Calculated properties

HSE06 on r²SCAN geometries run on amorphous mixed oxide of indium, gallium and zinc in the atomic proportions 1:3:6, 84 O atoms, non-defective cell, melt-quench realization 8 (remark: such values missed their lab check; a learned potential made the glass) finished: mean absolute C_Q(¹⁷O) (all sites) = 3.88 MHz, site-averaged magnitude of the ¹⁷O NMR quadrupolar coupling C_Q (47 sites with 3 metal atoms in the first coordination shell) = 4.89 MHz, site-averaged magnitude of the ¹⁷O NMR quadrupolar coupling C_Q (37 sites with 4 metal atoms in the first coordination shell) = 2.60 MHz
HSE06 ΔSCF on r²SCAN+rVV10 geometries run on hydroxyl-covered anatase TiO2(001) with a terminal OH density of 4.7 × 10¹⁴ cm⁻², surface O atom (bonded to 3 Ti, and to Hf of the adsorbate; 1.8 Å below the adsorbate-free surface's top heavy atom; one of 2 alike) beside intact adsorbed HfBr4, surface concentration Γ = 0.78 nm⁻² (remark: its lab check passed, but had no case like this; the real surface's full reconstruction is left out) finished: O 1s binding energy (referenced to the vacuum level of the adsorbate-free surface, calibrated to one measured line) = 536.01 eV, O 1s binding energy shift relative to the substrate peak = 0.25 eV
r2SCAN run on amorphous mixed oxide of indium, gallium and zinc in the atomic proportions 1:3:2, Ga atom (with a share of the trapped electrons; neighbours O at 1.89, 1.89 and 1.91 Å; nearest metal Ga at 2.38 Å; 1.74 Å from the defect) at an O vacancy holding one H (charge -1; as H on metal; the missing O was bonded to 2 Ga and 1 Zn; nearest metals Ga at 1.5 Å, Ga at 1.7 Å, Zn at 2.3 Å, Ga at 3.2 Å and Ga at 3.3 Å) (remark: such values missed their lab check; a learned potential made the glass; metals trap two of the electrons, and in HSE06 such forms are almost never as stable as charge +1) finished: ⁷¹Ga quadrupole coupling constant (C_Q) = -24.4 MHz, EFG asymmetry parameter η = 0.23
HSE06 run on C [Fd-3m], arsenic–magnesium complex (AsC–MgC), charge 0, spin 1/2, about C3v symmetry, nucleus: C with 3 C at 1.48 to 1.57 Å and 1 Mg at 1.82 Å, 2.48 Å from the atom with the most spin, mean of 3 alike finished: isotropic ¹³C hyperfine coupling constant = 50.7 MHz, anisotropic ¹³C HFC A_aniso (A∥ = A_iso + 2A_aniso) = 17.2 MHz, Voronoi spin population of the atom = 0.137 electrons, PAW-sphere s spin population of the atom = 0.010 electrons, local p-channel spin population (PAW-sphere projection) = 0.091 electrons